Simulation summary

r2SCAN run on Y3VCo8 (space group R3m) finished: mass density = 7.30 g/cm³, energy relative to competing phases = 85 meV per atom, cohesive energy (E_coh) = 4.63 eV atom⁻¹, electronic DOS g(EF) = 0.91 per eV per atom
r2SCAN run on La3RuSn2 (space group Pnma) finished: mass density = 6.91 g/cm³, energy relative to competing phases = 27 meV per atom, cohesive energy (E_coh) = 4.83 eV atom⁻¹, electronic DOS g(EF) = 0.69 per eV per atom